Compound  Symmetry  Case  Functional  Remark  Result
reaction Ir(MeCp)(chd)* → Ir(cyclo[CH2CHCHCHCHCH])(MeCp)* + H* on Ir(111) precovered with 1.2 (MeCp) per nm²  -  1.61 nm² cell, chd: 1,3-cyclohexadiene  harmonic transition-state theory on rev-vdW-DF2  this method missed its lab check on clean surfaces' barriers; may be too fast, as any rise to the separated fragments isn't counted  log10 of the forward rate constant in s⁻¹ at 200 °C 8.1; log10 of the forward rate constant in s⁻¹ at 300 °C 8.8; log10 of the forward rate constant in s⁻¹ at 400 °C 9.3
hexagonal MoP (molybdenum phosphide)  P-6m2  unsupported (0001) film with a thickness of 2.39 nm, made, 15 atomic layers, Mo-terminated on both sides, T = 300 K, transport along [11-20]  r2SCAN meta-GGA  not checked against measurements  ballistic Landauer conductance per unit width at μ − EF = -0.2 eV 17.7 G₀/nm; ballistic Landauer conductance per unit width at μ − EF = -0.1 eV 18.2 G₀/nm; ballistic Landauer conductance per unit width at μ − EF = +0.1 eV 16.7 G₀/nm; ballistic Landauer conductance per unit width at μ − EF = +0.2 eV 16.2 G₀/nm